Simulation summary

With r2SCAN + transition-state theory with a kT/h prefactor, we obtain for an O vacancy near the Al$_2$O$_3$/As-terminated GaAs(001) interface (1.8 Å into the amorphous Al2O3 from interface 1, the upper As-terminated (001) face of GaAs against Al2O3, total charge +2, reaction: H in the O vacancy + H on a nearby anion → the vacancy + H2) (remark: one path at one site in one model; a carrier stays in the bands, so the reacting atoms have another charge; a lower spin state wasn't relaxed; not checked against measurements) a common logarithm of the forward rate coefficient in s⁻¹, with zero-point correction, at 125 °C of 3.2, a common logarithm of the forward rate coefficient in s⁻¹, with zero-point correction, at 400 °C of 7.4, a log10 k_−1 (k_−1 in s⁻¹, reverse step, ZPE-corrected) at 125 °C of -18.7 and a log10 k_−1 (k_−1 in s⁻¹, reverse step, ZPE-corrected) at 400 °C of -5.6.